Compound	Symmetry	System	Theory	Net magnetic moment [μB per atom]
ZrCrS<sub>2</sub>	Pmm2	on the lattice of ZrWS2	GGA-PBE	0.5
Cu<sub>2</sub>NiSe<sub>3</sub>	P-6m2	-	r²SCAN	0.2